Calculated properties

crystal & symmetry & system & experiment & method & calculated widest gap near the Fermi level [eV] & calculated gap between filled and empty levels [eV] \\
\hline
CdIn2S2Se2 & C2 & neutral Cd vacancy, 35-atom cell & undoped CdIn2S2Se2 (phase not stated): band gap 1.95 eV (298 K) & r2SCAN+D3(BJ) & 1.211 & 0.084 \\